{"formula": "Bi2Sb4Se3Te6", "case": "sheet, +4% biaxial strain in its plane", "xc": "GGA-PBE", "mean distance to the nearest neighbour [Å]": 3.028, "height between the outermost atoms [Å]": 6.958, "shortest distance from Se to its first shell of neighbours [Å]": 3.073, "longest distance from Se to its first shell of neighbours [Å]": 3.174}
{"formula": "ScAlN₂", "sg": "P3m1, #156", "case": "+3.6% uniaxial strain along [11-20], other dimensions held", "xc": "GGA-PBE", "mean distance to the nearest neighbour [Å]": 1.966, "shortest distance from Sc to its first shell of neighbours [Å]": 2.053, "longest distance from Sc to its first shell of neighbours [Å]": 2.188}
{"formula": "VWO₄", "sg": "Pmn2₁, #31", "case": "on the lattice of NbWO4", "xc": "GGA-PBE", "mean distance to the nearest neighbour [Å]": 1.940, "mean distance from the V site to its 6 nearest neighbours [Å]": 2.047}
{"formula": "Sr₂CaTi₂O₇", "sg": "I4mm, #107", "case": "+1.5% uniaxial strain along [001], other dimensions held", "xc": "GGA-PBE", "mean distance to the nearest neighbour [Å]": 2.110, "shortest distance from Ca to its first shell of neighbours [Å]": 2.425, "longest distance from Ca to its first shell of neighbours [Å]": 2.781}
{"formula": "chromium thiophosphate", "sg": "C2/m, #12", "case": "-2.25% biaxial strain in the (001) plane, other dimensions held", "xc": "rev-vdW-DF2", "mean distance to the nearest neighbour [Å]": 2.106, "shortest distance from Cr to its first shell of neighbours [Å]": 2.368, "longest distance from Cr to its first shell of neighbours [Å]": 2.399}
{"formula": "Al2PSb", "sg": "P3m1", "case": "on the lattice of Ga2PSb", "xc": "GGA-PBEsol", "mean distance to the nearest neighbour [Å]": 2.439, "mean distance from the Al site to its 4 nearest neighbours [Å]": 2.509}
{"formula": "CdAuP₃", "sg": "C2/m, #12", "case": "-3% biaxial strain in the (010) plane, other dimensions held", "xc": "GGA-PBEsol", "mean distance to the nearest neighbour [Å]": 2.289, "shortest distance from P to its first shell of neighbours [Å]": 2.176, "longest distance from P to its first shell of neighbours [Å]": 2.560}
{"formula": "La4ZnAs4O", "sg": "P-43m", "case": "+3% biaxial strain in the (001) plane, other dimensions held", "xc": "GGA-PBEsol", "mean distance to the nearest neighbour [Å]": 2.451, "shortest distance from La to its first shell of neighbours [Å]": 2.407, "longest distance from La to its first shell of neighbours [Å]": 2.407}
{"formula": "silver cobalt oxide", "sg": "R3̄m, #166", "case": "on the lattice of NaCoO2", "xc": "GGA-PBEsol", "mean distance to the nearest neighbour [Å]": 2.010, "mean distance from the Ag site to its 6 nearest neighbours [Å]": 2.361}
{"formula": "Li₂BiSbO₆", "sg": "P4/m, #83", "case": "on the lattice of Li2TaSbO6", "xc": "GGA-PBE", "mean distance to the nearest neighbour [Å]": 2.042, "mean distance from the Bi site to its 6 nearest neighbours [Å]": 2.050}
{"formula": "Si₂CGe", "sg": "Cm, #8", "case": "+2.4% uniaxial strain along [100], other dimensions held", "xc": "GGA-PBEsol", "mean distance to the nearest neighbour [Å]": 2.034, "shortest distance from Ge to its first shell of neighbours [Å]": 2.281, "longest distance from Ge to its first shell of neighbours [Å]": 2.487}
{"formula": "TaNbSSe₃", "sg": "P3m1, #156", "case": "+3% biaxial strain in the (0001) plane, other dimensions held", "xc": "PBE+D3(BJ)", "mean distance to the nearest neighbour [Å]": 2.575, "shortest distance from S to its first shell of neighbours [Å]": 2.496, "longest distance from S to its first shell of neighbours [Å]": 2.497}